Calculations on a (110) slab of niobium(II) oxide (thickness ≈ 10 Å) with DFT-LDA yield a density of states within about 0.2 eV of the Fermi level of 0.608 states/eV per atom. With DFT-LDA, we obtain for Cu2Mg2Ca (space group Cmc21, No. 36) (remark: doubtful) a density of states within about 0.2 eV of the Fermi level of 0.482 states/eV per atom. With HSE06 hybrid DFT, we obtain for PdLaGe2Si(100) (space group I4mm, No. 107) (d_slab = 6.7 Å) a density of states within about 0.2 eV of the Fermi level of 0.475 states/eV per atom. With HSE03, we obtain for NiCoAs(110) (space group F-43m, No. 216) (d_slab = 7.6 Å) a density of states within about 0.2 eV of the Fermi level of 0.594 states/eV per atom. With r²SCAN-L, we obtain for Ga2ZnPdLa (space group I-4m2, No. 119) a density of states within about 0.2 eV of the Fermi level of 0.660 states/eV per atom. Calculations on Ir5V(010) (space group Cmmm, No. 65) (d_slab = 11.4 Å) with HSE06 hybrid DFT yield a density of states within about 0.2 eV of the Fermi level of 0.651 states/eV per atom. With rMS-RPBEl, we obtain for Sn3GeSi2 (space group Cm, No. 8) a density of states within about 0.2 eV of the Fermi level of 0.034 states/eV per atom. With DFT-LDA, we obtain for Ni3Rh(111) (space group Pm-3m, No. 221) (d_slab = 8.2 Å) (remark: doubtful) a density of states within about 0.2 eV of the Fermi level of 1.923 states/eV per atom.